First-principles data

According to HSE06, hexagonal Mn₂Ge [P6₃/mmc] ((0001) plane strained biaxially by -1%) has a density of states within about 0.2 eV of the Fermi energy of 0.609 states/eV per atom, a spin polarization ratio near the Fermi energy of -55.13 % and a largest atomic spin magnetic moment of 4.238 μB.
According to RPA@r2SCAN, tetragonal Na₂TlNbO₄ [I-42m] has a ΔEf of -2.1 eV/atom.